Calculations on a C atom (bonded to 3 H and C; one of 5 alike) of intact adsorbed Nb(OEt)5 on hydroxylated α-cristobalite SiO₂(101) (single silanols, 4.9 OH/nm²) (adsorption density 0.61 nm⁻²) with r2SCAN+rVV10 yield a bond length C-H of 1.09 Å, a bond length C-C of 1.52 Å and a height above the adsorbate-free surface's top heavy atom of 1.3 Å.